CdI2-type ferrous iodide, neutral I vacancy defect (Vac_I), 24-atom cell, I-rich growth conditions / PET-OMat-S (machine-learned potential) (remark: doubtful: it includes the strain energy of another functional's geometry) / formation energy 0.49 eV
Be12Pt (I4/mmm), neutral Be vacancy (site 1 of 3), 52-atom cell, Pt-rich / DFT-PBE / formation energy 0.07 eV
Cr1 Mo3 N4 (P-3m1, trigonal), neutral O interstitial defect (O_i), 32-atom cell, μi = μi(pure element) / DFT-PBE (remark: doubtful) / formation energy 1.55 eV
HfTiN2 (P-6m2), neutral N vacancy, 36-atom cell, from the pure elements / DFT-PBEsol / formation energy 3.35 eV